When the (10-10) BaCP<sub>2</sub> surface (space group R-3m) (7.5-Å-thick slab) is calculated with PBEsol, the mean distance to the nearest neighbour is 1.988 Å, the distance between the film's outermost nuclei is 7.799 Å and the shortest distance between two atoms is 1.627 Å.

When a nanosheet of ε-GaSe (4 monolayers) is calculated with PBE+D3(BJ), the mean distance to the nearest neighbour is 2.467 Å, the height between the outermost atoms is 28.62 Å and the mean spacing of the layers is 7.932 Å.

When the (100) SnSiO<sub>4</sub> surface (space group C2) (5.0-Å-thick slab) is calculated with PBE, the mean distance to the nearest neighbour is 1.743 Å, the distance between the film's outermost nuclei is 4.604 Å and the shortest distance between two atoms is 1.598 Å.

When the (11-20) SiC surface (space group R-3m) (4.6-Å-thick slab) is calculated with PBE, the mean distance to the nearest neighbour is 1.649 Å, the distance between the film's outermost nuclei is 2.861 Å and the shortest distance between two atoms is 1.397 Å.

We ran PBE on the (110) rock salt CdO surface (5.1-Å-thick slab) and found that its mean distance to the nearest neighbour is 2.322 Å, its distance between the film's outermost nuclei is 3.232 Å and its shortest distance between two atoms is 2.310 Å.

We ran PBEsol on the (11-20) surface of TiNbRu4Al2 (space group R-3m) (8.6 Å film) and found that its mean distance to the nearest neighbour is 2.551 Å, its distance between the film's outermost nuclei is 6.575 Å and its shortest distance between two atoms is 2.500 Å.

We ran PBE on the (11-20) PbCdSSe surface (space group R3m) (6.2-Å-thick slab) and found that its mean distance to the nearest neighbour is 2.634 Å, its distance between the film's outermost nuclei is 4.941 Å and its shortest distance between two atoms is 2.519 Å.

When the (001) surface of SnGe2O6 (space group C2/c) (5.3 Å film) is calculated with PBEsol, the mean distance to the nearest neighbour is 1.799 Å, the distance between the film's outermost nuclei is 4.825 Å and the shortest distance between two atoms is 1.718 Å.

When the (100) Ti<sub>3</sub>CN<sub>2</sub> surface (space group C2/m) (4.5-Å-thick slab) is calculated with r²SCAN, the mean distance to the nearest neighbour is 2.064 Å, the distance between the film's outermost nuclei is 3.100 Å and the shortest distance between two atoms is 2.016 Å.

When the (100) Al<sub>4</sub>N<sub>3</sub>F<sub>3</sub> surface (space group C2) (16.2-Å-thick slab) is calculated with PBEsol, the mean distance to the nearest neighbour is 1.861 Å, the distance between the film's outermost nuclei is 15.55 Å and the shortest distance between two atoms is 1.799 Å.

We ran PBEsol on a (001) surface slab of TiO<sub>2</sub> (about 9 Å thick, with selenium in place of the outermost oxygen) and found that its mean distance to the nearest neighbour is 1.913 Å, its height between the outermost atoms is 9.596 Å and its distance from a replaced site to the nearest atom of the rest of the film is 2.398 Å.

When the (111) fcc Co surface (14.2-Å-thick slab) is calculated with PBE, the mean distance to the nearest neighbour is 2.453 Å, the distance between the film's outermost nuclei is 12.09 Å and the shortest distance between two atoms is 2.433 Å.

When a nanosheet of MoSeTe (space group P-3m1) (4 monolayers) is calculated with PBE+D3(BJ), the mean distance to the nearest neighbour is 2.598 Å, the height between the outermost atoms is 23.51 Å and the mean spacing of the layers is 6.697 Å.

When the (001) surface of AuGa (space group Pnma) (6.3 Å film) is calculated with r²SCAN, the mean distance to the nearest neighbour is 2.582 Å, the distance between the film's outermost nuclei is 5.043 Å and the shortest distance between two atoms is 2.576 Å.

We ran PBE+D3(BJ) on a sheet of PdTa2S5Se (space group Cm) (2 layers) and found that its mean distance to the nearest neighbour is 2.419 Å, its height between the outermost atoms is 9.431 Å and its mean spacing of the layers is 5.815 Å.

We ran PBEsol on the (11-20) CoCuSbAs surface (space group P3m1) (7.6-Å-thick slab) and found that its mean distance to the nearest neighbour is 2.364 Å, its distance between the film's outermost nuclei is 6.413 Å and its shortest distance between two atoms is 2.260 Å.

When the (11-20) SnSiC<sub>2</sub> surface (space group R3m) (5.0-Å-thick slab) is calculated with PBE, the mean distance to the nearest neighbour is 1.851 Å, the distance between the film's outermost nuclei is 3.692 Å and the shortest distance between two atoms is 1.598 Å.

When the (10-10) Ti surface (space group P6/mmm) (10.6-Å-thick slab) is calculated with PBE, the mean distance to the nearest neighbour is 2.638 Å, the distance between the film's outermost nuclei is 8.899 Å and the shortest distance between two atoms is 2.571 Å.

We ran PBEsol on the (010) Ag<sub>2</sub>CuSn surface (space group P2<sub>1</sub>/m) (9.1-Å-thick slab) and found that its mean distance to the nearest neighbour is 2.710 Å, its distance between the film's outermost nuclei is 7.087 Å and its shortest distance between two atoms is 2.636 Å.

When the (110) FeAl surface (space group Pm-3m) (8.2-Å-thick slab) is calculated with PBE, the mean distance to the nearest neighbour is 2.514 Å, the distance between the film's outermost nuclei is 6.632 Å and the shortest distance between two atoms is 2.505 Å.

When a (100) film of VReSi4 (about 8 Å thick ({001} on the underlying tetragonal axes), with Ga for the outermost Si) is calculated with PBEsol, the mean distance to the nearest neighbour is 2.547 Å, the height between the outermost atoms is 6.583 Å and the distance from a replaced site to the nearest atom of the rest of the film is 2.607 Å.

When a nanosheet of WMoTe<sub>4</sub> (space group Cm) (2 monolayers) is calculated with rVV10, the mean distance to the nearest neighbour is 2.765 Å, the height between the outermost atoms is 10.80 Å and the mean spacing of the layers is 7.142 Å.

We ran PBE on the (001) surface of Ba2MnO3 (space group C2/c) (12.7 Å film) (remark: not the ground state) and found that its mean distance to the nearest neighbour is 2.194 Å, its distance between the film's outermost nuclei is 11.34 Å and its shortest distance between two atoms is 1.917 Å.

When a nanosheet of Cd<sub>4</sub>I<sub>3</sub>Br<sub>3</sub>Cl<sub>2</sub> is calculated with r²SCAN, the mean distance to the nearest neighbour is 2.795 Å, the height between the outermost atoms is 3.620 Å, the lattice constant a is 8.111 Å, the lattice constant b is 8.130 Å, the mean distance from I to its 3 nearest neighbours is 2.966 Å and the mean distance from Br to its 3 nearest neighbours is 2.810 Å.

When the (100) surface of Ni2InSb (space group Pmn21) (5.7 Å film) is calculated with PBEsol, the mean distance to the nearest neighbour is 2.528 Å, the distance between the film's outermost nuclei is 4.243 Å and the shortest distance between two atoms is 2.477 Å.

When the (010) Cs<sub>2</sub>ZrPAs surface (space group Immm) (10.7-Å-thick slab) is calculated with PBE, the mean distance to the nearest neighbour is 2.944 Å, the distance between the film's outermost nuclei is 9.216 Å and the shortest distance between two atoms is 2.507 Å.

We ran PBE on the (010) monoclinic ZrO<sub>2</sub> surface (7.9-Å-thick slab) and found that its mean distance to the nearest neighbour is 2.028 Å, its distance between the film's outermost nuclei is 6.835 Å and its shortest distance between two atoms is 1.933 Å.

When the (0001) hcp Ge surface (10.0-Å-thick slab) is calculated with PBEsol, the mean distance to the nearest neighbour is 2.843 Å, the distance between the film's outermost nuclei is 7.367 Å and the shortest distance between two atoms is 2.843 Å.

We ran r²SCAN on the (100) surface of ZrHf3O8 (space group Cmmm) (3.4 Å film) and found that its mean distance to the nearest neighbour is 2.043 Å, its distance between the film's outermost nuclei is 2.558 Å and its shortest distance between two atoms is 2.029 Å.

We ran PBE on the (010) AuCuSn<sub>8</sub> surface (space group C222) (11.7-Å-thick slab) and found that its mean distance to the nearest neighbour is 2.787 Å, its distance between the film's outermost nuclei is 8.685 Å and its shortest distance between two atoms is 2.730 Å.

We ran PBE on the (100) HfPtGe<sub>2</sub> surface (space group Pmn2<sub>1</sub>) (5.8-Å-thick slab) and found that its mean distance to the nearest neighbour is 2.627 Å, its distance between the film's outermost nuclei is 4.512 Å and its shortest distance between two atoms is 2.436 Å.

When the (10-10) surface of Ni3C (space group R-3c) (6.5 Å film) is calculated with PBEsol, the mean distance to the nearest neighbour is 1.816 Å, the distance between the film's outermost nuclei is 5.191 Å and the shortest distance between two atoms is 1.759 Å.